First-principles data

When GeSi2O6 in C2/c, no. 15 is calculated with MACE-MPA-0 (machine-learned potential), the ΔEf is -2.50 eV per atom. We ran MACE-MPA-0 (machine-learned potential) on Co6TiSi2Ge4 in P-6m2, no. 187 and found that its ΔEf is -0.38 eV per atom. When MoTiTe4 in P-6m2, no. 187 is calculated with r²SCAN+rVV10 (remark: doubtful: it includes the strain energy of another functional's geometry), the ΔEf is -0.49 eV per atom. When Nb5C6 in P6_3/mcm, no. 193 is calculated with PET-OMat-S (machine-learned potential), the ΔEf is -0.09 eV per atom. When Ga2PCl in P3m1 is calculated with MS2 (remark: doubtful: it includes the strain energy of another functional's geometry), the ΔEf is -0.20 eV per atom. We ran r2SCAN meta-GGA on Ti2MoC2Si in P-6m2, no. 187 and found that its ΔEf is -0.73 eV per atom. We ran rev-vdW-DF2 on Ge2BiGaS5 in P3m1, no. 156 (remark: doubtful: it relaxed to a cell whose proportions differ from the given one's by over 8%) and found that its ΔEf is -0.41 eV per atom. When GaInO2 in P3m1, no. 156 is calculated with SevenNet-0 (machine-learned potential), the ΔEf is -1.40 eV per atom. When WS3 in P4/nmm, no. 129 is calculated with DFT-LDA (remark: doubtful: it includes the strain energy of another functional's geometry), the ΔEf is -0.16 eV per atom. When VW3S6Se2 in P3m1, no. 156 is calculated with MACE-MPA-0 (machine-learned potential) (remark: doubtful: it includes the strain energy of another functional's geometry), the ΔEf is -0.72 eV per atom. When SnAu6Ge in Pmm2, no. 25 is calculated with PET-OMAD-S (machine-learned potential), the ΔEf is -0.02 eV per atom. When ZrNb2SiO8 in Pmm2, no. 25 is calculated with DFT (PBEsol), the ΔEf is -2.58 eV per atom. When CuMnAsO4 in Pnma is calculated with PBE+U, the ΔEf is -1.54 eV per atom. When Ta2Nb4AsP5 in Imm2 is calculated with DFT-LDA (remark: doubtful: it includes the strain energy of another functional's geometry), the ΔEf is -1.00 eV per atom. We ran DFT-LDA on Au2LiNaTe2 in P-3m1, no. 164 (remark: doubtful: it includes the strain energy of another functional's geometry) and found that its ΔEf is -0.36 eV per atom. We ran MACE-MPA-0 (machine-learned potential) on Ta2SrBaO6 in P4/mmm, no. 123 and found that its ΔEf is -3.00 eV per atom.